Computed values

Task: estimate the r2SCAN+rVV10 result for Sr2SnSe4 (Ama2).
Answer: volume 30 Å3/atom

Task: estimate the r²SCAN result for the technetium ruthenium carbide Tc2RuC (P-3m1).
Answer: volume 12 Å3/atom